compound, space group, system, method, ΔHf [eV/atom]
orthorhombic TbScS3, Pnma, -, r2SCAN meta-GGA, -2.31
hexagonal Ca3La2Zr3S12, P-62m, NSP calculation, r2SCAN meta-GGA, -2.19
tetragonal RbAg7Mg16Al8Te32, I-42m, -, HSEsol, -0.74
Sr2MnAs2, Ibam, -, r2SCAN+rVV10, -1.19
monoclinic ZrTi5ON5, Cm, NSP calculation, r2SCAN meta-GGA, -2.04
rhombohedral Ca2N (calcium subnitride), R-3m, -, rev-vdW-DF2, -0.90
tetragonal LaNbSi, P4/nmm, -, DFT (PBEsol), -0.57
hexagonal Cu2ZnS3, P63/mmc, NSP calculation, r2SCAN meta-GGA, -0.33
monoclinic La3Co2Al3, C2/m, -, r2SCAN meta-GGA, -0.34
monoclinic La2ZnPtO6, P21/c, -, HSE06 hybrid DFT, -2.30
LuBi7Cd16Sb8O48, R3, -, r2SCANh, -1.47
PdPt3, I4/mmm, -, r2SCAN meta-GGA, -0.03